WC predicts that GeBiGaS4 [I-4m2, tetragonal] has a formation energy of -0.30 eV per atom.